Task: estimate the ωB97M-V/C-PCM//B3LYP-D4 result for HF-induced Si–N bond scission at the Si(OH)2-NH unit of the silicon nitride model ring Si(OH)2NH(SiH2NH)2 in water (extra explicit waters: 3, etchant: 1 M, mechanism: associative) (remark: this method missed its lab check; ωB97M-V's Si-N barriers are far below those from measured etch rates).
Answer: Gibbs energy barrier at 25 °C (largest rise from the reactants or any minimum reached first) 44.8 kJ/mol and log10 of the Eyring rate per bond in s⁻¹ (25 °C, 1 mol/L of etchant) 4.9